Calculated properties

At the r2SCAN+rVV10 level, the reaction H2O(g) → OH* + H* (dissociative adsorption; OH goes to the In atom and H to the N atom) at two top atoms that face each other across a trough (bare In and bare N) on unpassivated clean InN(10-10) surface (in-plane supercell area 1.61 nm²) shows a zero-point energy correction to the adsorption energy before reaction of 0.08 eV and a change in zero-point energy from the separated reactants to the product of 0.08 eV.
At the RPBE//rev-vdW-DF2 level, the reaction Ru(EtCp)2* → Ru(cyclo[C(CHCH3)CHCHCHCH])(EtCp)* + H* on Al-terminated RuAl(100) precovered with 4.3 C2H5 per nm² (slab cell with a surface area of 1.61 nm²) shows a transition-state energy referenced to the vapour-phase reactant of 3.78 eV and a coverage-induced shift of the transition-state energy from its clean-surface value, both relative to the gas phase of 1.95 eV.
At the optB88-vdW on rev-vdW-DF2 geometries level, an ordered monolayer of the carboxylic acid C9H18O2 (R-COOH → RCOO* + H*, R = octyl, H* on a surface anion) on pristine (1-102) face of the α polymorph of Al2O3 (4.11 molecules per square nanometre, with 1 in the computational cell) (remark: this kind of calculation missed its lab check; such changes were mostly too negative) shows a change in work function after coating, taken as the vacuum-level step with band bending neglected of -1.45 eV.
At the hybrid DFT (HSE06) level, an O atom (bonded to 2 Ga at 1.84 to 1.88 Å and 1 In at 2.07 Å; 4.5 Å from the defect's centre; 4.3 Å into the amorphous InGaZnO4 from the other interface) at an O vacancy (charge +2; 6.5 Å into the amorphous InGaZnO4 from the interface) in a stack of amorphous HfO2 film on amorphous InGaZnO4 (remark: one small model of the interface) shows a ground-state intrinsic atomic orbital (IAO) charge on the oxygen atom of -0.83 e.
According to HSE06 ΔSCF, a Si atom (bonded to 3 O at 1.61 to 1.65 Å and 1 Si at 2.38 Å; 1.3 Å from the defect's centre; 1.7 Å into the amorphous SiO2 from the SiO2/HfO2 interface nearest the channel's upper face) at an O vacancy (charge 0; 1.6 Å into the amorphous SiO2 from the SiO2/HfO2 interface nearest the channel's upper face) in a stack of HfO2 on Si(001) with an interfacial SiO2 layer (remark: atoms' shifts narrowly missed their lab check; one small model of the interface; the frozen core made Si's shifts 12% too large in test molecules; includes this model's interface dipole) has a ΔE_B(Si 2p) referenced to the mean E_B inside the Si without the defect of 3.00 eV.
At the ωB97M-V/SMD//B3LYP-D4 level, the aqueous cleavage of the Si-Ge bond of Si(OH)-Ge at a corner of a ten-atom cage cut from silicon and capped with H, as on a (111) face, with Si elsewhere (a cluster model of SiGe) by F⁻ (with 3 extra explicit water molecules and 1 M etchant, via an associative route) (remark: this method missed its lab check; no saddle was found, so a constrained structure stands in for it) shows a ΔE_elec of the Si–Ge bond-breaking transition state TS2 vs. separated reactants of -35.7 kJ/mol.
According to TASK on r2SCAN+rVV10 geometries, a ferroelectric Pca2_1 HfO2(001) film sandwiched between Ti-terminated TiN(111) electrodes under short-circuit conditions (8 cation planes thick, rock-salt TiN strained to fit the film, abrupt single-domain model, polarization counted from cubic fluorite, with 1/2 O added for each outermost cation at its top interface, polarized away from the top interface) (remark: the same calculation in HSE06 missed its lab check) has an electron barrier height for polarization directed away from the interface of 1.34 eV, an electron injection barrier at the electrode to which the polarization points of 1.70 eV, a depth of the valence-band maximum below the electrode Fermi level (P away from the interface) of 4.52 eV and a hole barrier height for polarization directed toward the interface of 4.16 eV.
According to RPBE//rev-vdW-DF2, AlI3* dissociation to AlI2* and I* on the Al/Ir-terminated IrAl(110) surface with 15.6 preadsorbed Ir atoms per nm² (slab cell with a surface area of 1.02 nm²) (remark: a bond is so stretched that an adsorbate may be little more than its pieces; an adsorbed state may be short-lived; it may split as it lands) has an energy barrier for the surface reaction from the adsorbed initial state of 0.26 eV.
At the RPBE//r2SCAN+rVV10 level, the ligand transfer F* + SiCl2(CH3)2 → Cl* + SiFCl(CH3)2, which hands Cl to the added Zn atom (originally bonded to 5 F) on (110) surface of ZnF2 with one extra ZnF2 unit (1.65 nm² slab cell) (remark: not checked against measurements; the product has a lower form) shows a ΔE_rxn (separated reactants → separated products) of -1.01 eV and a product desorption energy of -0.11 eV.
According to RPBE on rescaled r2SCAN geometries, I at a vacancy trap site in palladium (Pd) in Fm-3m (vacancy creation plus I insertion from an I2 gas reservoir, I–Pd coordination number 12) (remark: not checked against measurements; run without spin, though r2SCAN would give the crystal moments) has a solution energy E_sol excluding zero-point energy of 0.82 eV and a ZPE-corrected solution energy (ZPE from r2SCAN) of 0.83 eV.
According to DFT (r2SCAN), Rh on Si's site at the perfect 60° dislocation in Si in Fd-3m (Burgers vector 1/2⟨110⟩, line along ⟨110⟩, glide plane (111), core structure: glide set, with a 5/7 ring and its core atoms paired along the line, one defect per 15.4 Å of line) (remark: this method missed its lab check) has a defect–dislocation interaction energy, attraction counted as positive, Fermi energy 0.21 eV above the valence band edge of 0.89 eV and a defect–dislocation interaction energy, attraction counted as positive, Fermi energy 0.34 eV above the valence band edge of 1.04 eV.
At the hybrid DFT (HSE06) level, (V_N + H) near the interface of polar-oriented GaN with overlying SiO2 (N-face GaN(000-1)/SiO2, interface no. 2, 5.9 Å on the GaN side) (remark: one site in one model; the passivant doesn't stay bonded at the defect; its depth differs with its charge) shows a total spin magnetic moment (q = +3) of 1 Bohr magnetons, a minimum bond length at the H atom (H–N bond), charge state +3 of 1.020 Å, a q_IAO(H), charge state +3 of 0.27 e and a largest local magnetic moment by Hirshfeld analysis, on Ga, charge state +3 of 0.18 Bohr magnetons.
At the rev-vdW-DF2 level, an ordered monolayer of the thiol C6H6S (R-SH → RS* + H*, R = phenyl, H* on a surface anion) on uncoated RuO2(110) substrate (3.4 molecules per square nanometre, with 2 in the computational cell) (remark: not checked against measurements; r2SCAN+rVV10's magnetism here may be an artefact) shows a work function Φ of the uncoated substrate of 5.68 eV.
At the optB88-vdW//rev-vdW-DF2 level, the surface reaction Ta(CH3O)3(NH2)(ads) + H(ads) → Ta(CH3O)2(NH2)(ads) + CH3OH(ads) on N-terminated ε-TaN(10-11) (remark: the same calculation in rev-vdW-DF2 missed its lab check; a much lower path may exist; only an estimate, as no saddle converged) shows a reaction barrier referenced to the separately adsorbed reactants of 2.38 eV.
At the DFT (r2SCAN) level, an O atom (bonded to 3 Ga and 1 Zn; 3.19 Å from the defect) at interstitial H (charge -1; as H on metal; nearest metals Ga at 1.6 Å, Ga at 2.3 Å, Ga at 2.6 Å, Ga at 3.0 Å and Ga at 3.2 Å) in Ga-Zn-O in the amorphous phase (Ga:Zn at. ratio 5:1) (remark: such values missed their lab check; a learned potential made the glass; usually not the lowest form at this charge) shows a C_Q (e²qQ/h) of ¹⁷O of -1.85 MHz and an asymmetry η_Q of the quadrupole coupling tensor of 0.69.
According to rev-vdW-DF2, the surface reaction CHC(O)O* + O* ⟶ CC(O)O* + OH* on the Rh(100) slab (remark: not checked against measurements) has a reaction energy with each species adsorbed separately of 0.03 eV.
At the harmonic transition-state theory on rev-vdW-DF2 level, the reaction MoCpCl2* → MoCpCl* + Cl* on Mo(110) (remark: this method missed its lab check on barriers; an adsorbate's ring lies on the surface, and has nearly left its metal; the saddle has no imaginary mode on a rigid slab; the saddle is mainly another motion than the bond's breaking) shows a 300 °C reverse rate constant per site at unit coverages, log10(k/s⁻¹) of 3.5.
At the r2SCAN molecular dynamics level, the recoil ejection of Cl from the surface of rearranged form of bare monoclinic HfO2(001), then modified (added HCl: 0.9 per nm²) (Cl bonded to 2 Hf atoms of the slab and 0.86 Å lower than the highest atom, initial velocity along the outward normal, 1.06 nm² supercell, T = 0 K) (remark: not checked against measurements; the fragment may still share charge with the slab where its flight was stopped) shows an estimated asymptotic outward kinetic energy of Cl for an initial recoil energy of 6.909 eV of 0.05 eV.
According to harmonic transition-state theory on RPBE//rev-vdW-DF2, the reaction Al(EtCp)(CH3)* → Al(CH3)* + (EtCp)* on Al-terminated Ni2Al3(10-11) has a 300 °C reverse rate constant per site at unit coverages, log10(k/s⁻¹) of 2.2.
At the hybrid DFT (HSE06) level, Ag_Ge in rutile germanium oxide in P42/mnm (total spin moment of 2 μB in the -1 charge state and 1 μB in the -2 charge state) (remark: such values missed their lab check) shows a Franck–Condon energy E_FC in final charge state -1, from the ground-state geometry of initial charge state -2 of 0.93 eV, a Huang–Rhys S of the final charge state -1 after a vertical transition at the geometry of charge state -2 of 14, a ħΩ (charge -1, -1/-2 configuration coordinate) of 60 meV, a Franck–Condon energy E_FC in final charge state -2, from the ground-state geometry of initial charge state -1 of 0.90 eV, a Huang–Rhys S of the final charge state -2 after a vertical transition at the geometry of charge state -1 of 14 and a ħΩ (charge -2, -1/-2 configuration coordinate) of 57 meV.
According to DFT-PBEsol, the band of the antisymmetric Ti-Cl stretch of Cl bonded to Ti (mixed with the bend of OH bonded to Hf and Ti; Hf-O stretch of OH bonded to Hf and Ti; the higher in wavenumber of 2 such; one mode per cell) at the reacting site after the step Hf-O-H* + TiCl4 → Hf-O-TiCl3* + HCl (earlier: HfCl4 binds at O-H and loses Cl as HCl, then H2O replaces the grafted group's Cl with OH, releasing HCl (three times)) on hydroxylated (101) face of α-cristobalite SiO2 with 4.9 OH nm⁻² present as single silanols (1.6 nm² per periodic cell) (remark: not checked against measurements; the product may have lower forms) has an IR band intensity per simulation cell (electric field along the surface normal) of 110 km/mol.
At the DFT (r2SCAN) level, an O atom (bonded to 3 Ga; 3.59 Å from the defect) at an O vacancy (charge 0; the missing O was bonded to 3 Ga; nearest metals Ga at 1.4 Å, Ga at 1.8 Å, Ga at 2.2 Å, Ga at 2.8 Å and Ga at 3.0 Å) in glassy Ga2O3 (remark: such values missed their lab check; a learned potential made the glass) shows a C_Q (e²qQ/h) of ¹⁷O of 4.60 MHz and an asymmetry η_Q of the quadrupole coupling tensor of 0.28.
According to LAK on r2SCAN geometries, a Zn atom (neighbours O at 1.84, 1.91 and 1.92 Å; nearest metal Zn at 2.98 Å; 2.73 Å from the defect) at interstitial H (charge +1; as a hydroxyl; nearest metals Zn at 2.4 Å, In at 2.5 Å, Zn at 2.5 Å, In at 2.6 Å and Zn at 2.7 Å) in amorphous 1:1:4 indium-gallium-zinc oxide (remark: such values missed their lab check; a learned potential made the glass; includes a lasting rearrangement of the glass) has an electric quadrupole interaction constant C_Q(⁶⁷Zn) of 50.6 MHz and an asymmetry η_Q of the quadrupole coupling tensor of 0.61.
According to hybrid DFT (HSE06), Mn_Zn in MgZnO2 in Pmc21 (atomically ordered alloy) (remark: this method missed its lab check on levels) has a zero-phonon transition energy for electron capture by the q = +1 defect of 2.25 eV, an E_rel (e⁻ capture at q = +1) of 1.37 eV, a mean phonon energy of the q → q − 1 electron-capture transition with q = +1 of 78 meV, a lower-bound Huang-Rhys factor for capture of an electron by the defect with charge +1 of 17.6, a classical barrier for nonradiative electron capture in the +1 charge state of 0.14 eV and an E_em (radiative e⁻ capture, initial charge +1) of 0.89 eV.